1. amorphous SiO2 with 4.1 OH per nm², tetrakis(dimethylamido)zirconium adsorbed on a full inhibitor layer of acetic acid (bound by AcOH + OH* → C2H3O2* + H2O; 3.4 per nm²), less one molecule per cell,, 1.45 nm² cell: transition-state theory on optB88-vdW//r²SCAN+rVV10 (remark: not checked against measurements; one patch of a glass that a learned potential made; the slab has a lower form; with estimated vibrations) log10 of the rate constant for non-dissociative desorption in s⁻¹ at 150 °C 9.3, log10 of the rate constant for non-dissociative desorption in s⁻¹ at 250 °C 11.8